According to LDA on r2SCAN+rVV10 geometries, a free film of θ (C2/m) Al2O3 (bare, from bulk and surface energies alone) (remark: the same calculation in r2SCAN+rVV10 missed its lab check) has a thickness below which it is more stable than the α (corundum, R-3c) phase (at that phase's density) of 2.3 nm.